DFT results

Within HSE06 on r²SCAN geometries, a Ga atom (bonded to 4 O; 3.74 Å from the defect) at interstitial H (charge -1; as a hydroxyl; nearest metals Zn at 2.4 Å, In at 2.7 Å, In at 2.8 Å, Zn at 2.9 Å and In at 2.9 Å) in underdense amorphous InGaZnO4 of density 4.75 g/cm³ (remark: such values missed their lab check; a learned potential made the glass; metals trap two of the electrons, and in HSE06 such forms are almost never as stable as charge +1; includes a lasting rearrangement of the glass) is found to have a ⁷¹Ga quadrupole coupling constant (C_Q) of 9.3 MHz.